Formula & Symmetry & Case & Functional & Remark & Result & experiment \\
\hline
orthorhombic nickel monogermanide & - & (100) surface, 10.8 Å thick layer & PBEsol & - & work function 4.70 eV & - \\
Hf3Zr2N5 & C2/m & Sn substituting for Hf (site 2 of 2), 1 in 9 & PBEsol & - & lattice constant a 5.561 Å; lattice constant b 3.212 Å; lattice constant c 13.27 Å; mean distance from the doped site to its 6 nearest neighbours 2.287 Å; change in volume per atom 1.519 % & - \\
cadmium tin diarsenide & R$\bar{3}$m & (11$\bar{2}$0) surface, 4.0 Å thick layer & rSCAN & - & electron affinity 3.99 eV & CdSnAs2 (I-42d): electron affinity = 4.9 eV \\
CoNi$_3$Si$_8$ & Cmmm & Cu substituting for Ni (Cu$_{Ni}$) (site 1 of 2), 1 out of 6 & r2SCAN & - & substitution energy 2.12 eV & - \\
Au3In2Ga4 & P-3m1 & - & MACE-MPA-0 (machine-learned potential) & - & elastic constant C44 11.26 GPa & - \\
ordered Cd$_{0.5}$Hg$_{0.5}$Te & P3m1 & (11$\bar{2}$0) surface, 6.9 Å thick layer & optB86b-vdW & - & ionization energy 5.39 eV & - \\
ZrTiTe2Se2 & - & sheet & PBEsol & - & energy of mixing from ZrTiSe4 and ZrTiTe4 as such sheets 6.893 meV/atom & - \\
La$_3$O$_4$Zn & P$\bar{4}$3m & - & PBEsol & doubtful: the cell and its end members may not have kept one structure & energy of mixing from ZnO and LaO in the F-43m structure -112.8 meV/atom & - \\
lead difluoride & Immm & Ga substituting for Pb (Ga$_{Pb}$), doped at 1 in 8, biaxially strained by +1.6% in the (110) plane & PBEsol & - & lattice constant a 4.077 Å; lattice constant b 4.234 Å; lattice constant c 5.987 Å; mean distance from the doped site to its 8 nearest neighbours 2.576 Å; change in volume per atom -0.263 % & - \\
indium(II) selenide & R3m & sheet, thickness 1 layer & r²SCAN+rVV10 & - & ionization energy 6.32 eV & - \\
ordered Ti$_{0.5}$Zr$_{0.5}$O$_2$ & P2$_1$ & - & SevenNet-l3i5 (machine-learned potential) & - & volume 11.1 Å³/atom & - \\
rhodium monosilicide & P2$_1$/c & (010) surface, 9.2 Å thick layer & PBEsol & doubtful: it includes the strain energy of another functional's geometry & surface energy 2.14 J/m2 & - \\
Ta3NbN4Br4 & P3m1 & - & PBE+D3(BJ) & - & volume 17.1 Å³/atom & - \\
AlGa$_2$O$_6$Sc & P1 & - & WC & doubtful: it includes the strain energy of another functional's geometry & energy of mixing from GaAlO3 and GaScO3 in the Cm structure 2.374 meV/atom & - \\
B$_6$N$_5$P & P31m & - & PBE & - & energy of formation -0.95 eV/atom & - \\
HfN$_3$Ti$_2$ & I4/mmm & (110) surface, 8.7 Å thick layer & PET-MAD-S 1.6 (machine-learned potential) & - & surface energy 1.37 J/m2 & - \\
Hf2PtCu & P4/mmm & - & optB88-vdW & - & theoretical band gap 0.00 eV & - \\
BrMoTe$_4$ & - & neutral vacant Te site (Va$_{Te}$) (site 1 of 4) in a sheet, 36-atom supercell, referenced to the pure elements & PBE & doubtful: it includes the strain energy of another functional's geometry & defect formation energy 1.68 eV & - \\
GaHfLi & P$\bar{6}$m2 & - & r2SCAN & - & density of states within about 0.2 eV of the Fermi level 0.495 states/eV per atom; mean Fermi velocity 3.970 10⁵ m/s & - \\
gallium monosulfide & R$\bar{3}$m & sheet, thickness 1 layer & PBE+D3 & - & ionization energy 6.27 eV & GaS (P63/mmc): ionisation energy = 6.5 eV \\
AuAg & - & (11-20) film, about 9 Å thick ({110} on the underlying cubic axes), with Mg for the outermost Ag & PBE & - & work function 3.53 eV & - \\
O$_8$SiTi$_3$ & P$\bar{4}$m2 & - & PBEsol & - & highest zone-centre vibration of the computed cell 1077 cm⁻¹; energy of mixing from SiO2 and TiO2 in the I-42d structure 6.672 meV/atom & - \\
ordered Al$_{0.75}$Ga$_{0.25}$Sb & P$\bar{4}$3m & - & PBE & - & theoretical band gap 0.40 eV & - \\
IrK$_4$O$_4$ & I4/m & neutral native Ir interstitial (Ir$_{i}$), calculated in a cell of 36 atoms & HSE06 & - & theoretical gap between filled and empty levels 0.870 eV; net spin moment of the cell 9 μB; largest spin moment on one atom 1.233 μB & - \\
Br$_2$ITl$_3$ & P$\bar{6}$m2 & neutral vacant Tl site (Va$_{Tl}$) (next to 3 Br and 3 I), calculated in a cell of 24 atoms & PBEsol & - & mean outward shift of the defect site's first shell of neighbours 0.087 Å; largest shift of a host atom 0.320 Å & - \\
PdSiTi$_4$ & P$\bar{6}$m2 & (11$\bar{2}$0) surface, 6.7 Å thick layer & PBE & - & work function 4.12 eV & - \\
AlTaO4 & C2/m & (110) surface, 3.6 Å film & LDA & - & theoretical band gap 4.09 eV & - \\
CrMn$_2$O$_6$ & - & vanadium substituting for Cr in a sheet, 1 out of 4 & PBE & doubtful & substitution energy -1.51 eV & - \\
ordered Al$_{0.75}$In$_{0.25}$Sb & P$\bar{4}$3m & - & HSE06 & - & theoretical widest gap near the Fermi level 1.579 eV; theoretical gap between filled and empty levels 1.579 eV & - \\
palladium disulfide & Pbca & (100) surface, 8.3 Å thick layer & LDA & - & density of states within about 0.2 eV of the Fermi level 0.278 states/eV per atom & - \\
As$_3$Ga$_2$In & Imm2 & (100) surface, 8.1 Å thick layer & HSEsol & - & ionization energy 5.38 eV & - \\
Li2NbVF6 & R3 & - & PBEsol & doubtful: the cell and its end members may not have kept one structure & energy of mixing from LiVF3 and LiNbF3 in the R3c structure 107.1 meV/atom & - \\